When Pb2SSe (R3m, #160) is calculated with optPBE-vdW, the hole effective mass mh* harmonically averaged over directions is 0.502 m_e.

When HfZrO4 (HZO) (P4/nmm, #129) is calculated with LAK (remark: doubtful), the hole effective mass mh* harmonically averaged over directions is 0.723 m_e.

When YAuO2 (P63/mmc, #194) ([11-20] axis strained uniaxially by -3%) is calculated with PBEsol, the hole effective mass mh* harmonically averaged over directions is 0.687 m_e, the E_strain is 6.594 meV/atom and the axial stress under uniaxial loading (tensile positive) is -4.218 GPa.

We ran r2SCAN on Cs2SnPbSe6 (P1, #1) (+2% (001) biaxial strain, out-of-plane dimension fixed) and found that its hole effective mass mh* harmonically averaged over directions is 1.951 m_e.

We ran MS-B86bl on orthorhombic tridymite (silicon dioxide) (C2221, #20) (+2% uniaxial deformation along [100], cell otherwise fixed) (remark: doubtful) and found that its hole effective mass mh* harmonically averaged over directions is 2.085 m_e.

We ran r2SCAN on CdAl2O4 (cadmium aluminate) (P-42m, #111) (remark: doubtful) and found that its hole effective mass mh* harmonically averaged over directions is 4.584 m_e.

We ran rVV10 on C18H16Cl2N4Pd (P-1, #2) (remark: doubtful) and found that its hole effective mass mh* harmonically averaged over directions is 6.080 m_e.

When BaCu2TiS4 (I222, #23) is calculated with r2SCAN, the hole effective mass mh* harmonically averaged over directions is 0.564 m_e.

We ran GAM on C26H10F4S4 (P21/c) (at 1 GPa) (remark: doubtful) and found that its hole effective mass mh* harmonically averaged over directions is 4.728 m_e.

When SiSe2 (silicon diselenide) (P-3m1, #164) (under biaxial strain of +2.25% in the (0001) plane) is calculated with LDA (remark: doubtful: the gap is so narrow that the bands may be inverted), the hole effective mass mh* harmonically averaged over directions is 0.357 m_e.

We ran PBEsol on SrYAgSe3 (Cmcm, #63) (+1.5% (100) biaxial strain, out-of-plane dimension fixed) and found that its hole effective mass mh* harmonically averaged over directions is 0.370 m_e, its E_strain is 3.561 meV/atom and its average in-plane normal stress (+ tensile, − compressive) is 1.549 GPa.

We ran HSE06 on CuFeBr2I2 (C2, #5) (remark: doubtful) and found that its hole effective mass mh* harmonically averaged over directions is 1.740 m_e.